formula & symmetry & theory & result \\
\hline
WSnZnSe5 & P1, #1 & r2SCAN+rVV10 & average volume per atom 24 Å3/atom \\
CoBaTe3 & P21/m, #11 & r2SCAN & formation energy from the elements -0.9 eV per atom \\